compound & method & threshold voltage [V] & log10 of the gate leakage [A/cm²] & channel charge [10¹²/cm²] & effective work function [eV] & work of separation [J/m²] \\
\hline
TiC/2.1 nm HfO2/0.5 nm SiO2 gate stack with 1 Al in the cap plane, 3 vacancies in the oxygen plane, 4 vacancies in the contact plane, and 3 N and 1 O in the second plane & PBE & 0.556 & -5.49 & 2.33 & 4.75 & 9.85 \\